1. vacancy-compensated Gd-doped Hf₀.₅Zr₀.₅O₂ in the antipolar Pbca structure, 6.25% Gd on cation sites, 1.56% V_O on O sites, clamped to the polar phase's (001) plane at 0% biaxial strain, in its own lowest orientation, one quasi-random Hf15Zr15Gd2O63 cell: DFT-r2SCAN (remark: not checked against measurements; 4f levels left out) calculated band gap (counting any defect levels) 4.00 eV
2. perovskite BaTiO3 with 3 Ca for Ba in 8 formula units, one quasi-random cell, stress-free, space group Pmm2: HSE06 on r2SCAN+rVV10 geometries (remark: not checked against measurements) calculated band gap 3.46 eV
3. Pca21-phase HfO₂ doped with 6.25% Al and 6.25% Sc (cation-site basis) and containing 3.12% compensating O vacancies (O-site basis), stress-free, one quasi-random Hf28Al2Sc2O62 cell: HSE06 on r2SCAN+rVV10 geometries (remark: not checked against measurements) calculated band gap (counting any defect levels) 5.74 eV
4. polar orthorhombic HfO₂ (space group 29) with a cation-site Ti fraction of 18.8%, stress-free, one quasi-random Hf26Ti6O64 cell, lowest unconstrained path found for polarization reversal in 32 formula units: HSE06 on r2SCAN+rVV10 geometries (remark: the saddle is unconfirmed) calculated band gap (at the transition state) 4.87 eV